antimony sulfoiodide (C2/m, #12); LDA; lowest optical-branch frequency at the BZ center (negative for an imaginary mode) 53.29 cm^-1
Ba2AlBiO6 (Fm-3m); HSE; ρ 7.582 g/cm³; mean nearest-neighbour distance 2.151 angstrom; lattice parameter a 8.100 angstrom; average nearest-neighbor distance at the 8-coordinate Ba site 2.865 angstrom